DFT results

## ZrPCl (space group No. 156), (0001) biaxial strain, ε = -1.6%
PBE+D3(BJ) results
cell volume per atom: 22.3 Å³ per atom

## Zr3ZnLa2O10 (space group No. 119)
PBE results
calculated smallest direct gap: 2.771 eV

## Ba2YNbO6 (space group P4/mmm)
LDA results
remark: doubtful
directional harmonic mean hole mass ⟨1/mh*⟩⁻¹: 0.705 m_0

## Ga2ScYN4 (space group No. 8), P = 9 GPa
PBE results
cell volume per atom: 11.2 Å³ per atom

## rhombohedral TiBaO3, +2% strain applied along the [0001] axis
HSE06 results
calculated smallest direct gap: 4.669 eV
experimental value: unstrained TiBaO3 (tetragonal, P4mm): smallest direct gap 3.13 eV (single crystal, 298 K, from k^2 extrapolation, optical absorption edge)

## ZrNCl, atomically thin sheet, uniaxially strained in-plane by -0.75%, normal to a shortest lattice vector
LDA results
E_strain: 0.432 meV/atom
2D uniaxial stress σ (positive in tension): -1.016 N/m

## NbZrSr2O6 (space group No. 123)
BLYP results
near-Fermi-level density of states (DOS, window half-width ≈ 0.2 eV): 0.274 states/eV per atom

## WSi2 (space group No. 225)
PBE results
near-Fermi-level density of states (DOS, window half-width ≈ 0.2 eV): 0.766 states/eV per atom
total-energy difference E − E_P6222: 787.0 meV/atom

## CsCl-type ZrCu, -0.8% strain applied along the [110] axis
PBEsol results
near-Fermi-level density of states (DOS, window half-width ≈ 0.2 eV): 1.324 states/eV per atom
average Fermi velocity: 3.091 10⁵ m/s
spin polarisation near the Fermi level: -3.00 %
largest local magnetic moment (spin contribution): 0.088 μB
E_strain: 0.333 meV/atom

## Ti2SiGe3 (space group C222)
PBEsol results
remark: doubtful: the average over energy may be far from the value at the Fermi level itself, and can even change the other way
near-Fermi-level density of states (DOS, window half-width ≈ 0.4 eV): 0.358 states/eV per atom

## ordered W0.5Mo0.5S2 (space group No. 31)
PBE+D3(BJ) results
volumetric mass density: 6.409 g/cm3
mean nearest-neighbour distance: 2.409 Å
unit-cell edge length a: 3.185 Å
unit cell dimension b: 5.686 Å
unit-cell edge length c: 11.68 Å
average nearest-neighbor distance at the 3-coordinate S site: 2.431 Å

## ordered Ta0.5Nb0.5Co2 (space group No. 187), spin-unpolarized
PBEsol results
cell volume per atom: 12.2 Å³ per atom

## SnHfGe2O8 (space group No. 82)
HSE06@PBE results
calculated smallest direct gap: 3.778 eV

## Sr3SiSe (space group No. 156)
PBE results
electron band mass: 0.20 m_0

## SnCdO2 (space group P4mm)
HSE06@PBE results
calculated smallest direct gap: 1.449 eV

## PtNbSi2 (space group No. 47)
PET-OMAD-S (machine-learned potential) results
formation energy per atom: -0.61 eV/atom

## ScInGa2O6 (space group R3), -1.5% biaxial strain in the (0001) plane
PBE results
calculated energy gap: 2.76 eV

## K2Sr2Si2O7 (space group P-3)
r2SCAN results
calculated smallest direct gap: 3.735 eV

## Pb2Nb2O7 (space group Fd-3m)
r2SCAN results
calculated energy gap: 1.21 eV

## Al2GaN3 (space group No. 36)
PET-MAD-S 1.6 (machine-learned potential) results
cell volume per atom: 10.7 Å³ per atom

## AuNa3 (space group No. 225)
WC results
near-Fermi-level density of states (DOS, window half-width ≈ 0.2 eV): 0.286 states/eV per atom
average Fermi velocity: 8.009 10⁵ m/s

## NaCl-type BaSe, (001) biaxial strain, ε = +2.4%
rev-vdW-DF2 results
E_strain: 11.88 meV/atom
average in-plane stress (σxx + σyy)/2 (tensile > 0): 2.035 GPa

## CuAl (space group No. 187), -1% strain applied along the [1-100] axis
PBEsol results
unit-cell edge length a: 2.743 Å
unit-cell edge length c: 4.049 Å
volumetric mass density: 5.650 g/cm3
mean nearest-neighbour distance: 2.570 Å
distance from aluminum to the closest atom in its first coordination shell: 2.570 Å
longest center-to-vertex distance in the Al coordination polyhedron: 2.778 Å
experimental value: unstrained CuAl (body-centered orthorhombic): density 5.13 g/cm³

## ordered PdGe0.5Si0.5 (space group No. 31)
PBEsol results
longest center-to-vertex distance in the Si coordination polyhedron: 2.853 Å